Calculated properties

PBEsol predicts that a neutral vacant yttrium site in YFePd₆ [P4/mmm, #123] (pure-element reservoirs, 32-atom supercell) has an E_f of 5.12 eV.
r²SCAN+D3(BJ)-ATM gives a neutral vacant palladium site (site 3 of 3) in Pd₅Sn [Cmmm, #65] (36-atom supercell, Pd-rich conditions) an E_f of 1.28 eV.
PBEsol gives a neutral Al-on-Ga antisite in GaAlSSe2 [Cc] (30-atom cell, from the pure elements) an E_f of -0.71 eV.
r2SCAN predicts that a neutral vacant platinum site in pyrite platinum diphosphide (24-atom supercell, P-rich conditions) has an E_f of 4.49 eV.
PBEsol gives a neutral Pt vacancy in BaPt2As2 [I4/mmm] (25-atom cell, from the pure elements) an E_f of 1.41 eV.
PET-OMat-S (machine-learned potential) predicts that a neutral gallium antisite on the iron site in FePt₂Ga [I4/mmm, #139] (pure-element reservoirs, 32-atom supercell) has an E_f of -0.42 eV.
r2SCAN gives a neutral copper interstitial defect in La₅YSb₆ [C2/m, #12] (pure-element reservoirs, 36-atom supercell) an E_f of 0.17 eV.
r²SCAN+D3(BJ) gives a neutral vacant mercury site in CsRbHgSn [Amm2, #38] (pure-element reservoirs, 32-atom supercell) (remark: doubtful: it includes the strain energy of another functional's geometry) an E_f of 1.40 eV.